Computed values

Crystal  Symmetry  Case  Method  Remark  Result
In6GaP7  R3  Sb substituting for P (site 3 of 3), 1 in 14  DFT-r2SCAN  -  a-axis length 11.00 angstrom; cell length c 10.21 angstrom; mean dopant-site bond length (CN = 4) 2.727 angstrom; per-atom volume change ΔV/V0 2.387 %
In6HgTe4  P-1  (110) surface, 12.1 Å film  HSE12  -  calculated Eg 0.00 eV
MgRuO4  P21/c  -  DFT (LDA)  -  calculated Eg 0.00 eV
Sn₄Ni₂Ca₃  C2/m  Al at the Sn position (Al_Sn) (9-fold site), 1 in 16  HSE12  -  electronic DOS in a window of about ±0.4 eV centered on the Fermi energy 0.335 states/eV per atom
WTe₂  P6̄m2  free-standing 2D crystal, 2 layers  r2SCAN+rVV10  -  electron affinity 3.71 eV
InSc₃O  Pm3̄m  neutral In vacancy (V_In), 35-atom cell, from the pure elements  DFT-HSE06  doubtful: it includes the strain energy of another functional's geometry  formation energy E_f 3.50 eV
ZnAuNi₂  I4̄m2  -  DFT-PBEsol  -  calculated Eg 0.00 eV
Sr2Pb  Pnma  -  TASK  -  calculated Eg 1.05 eV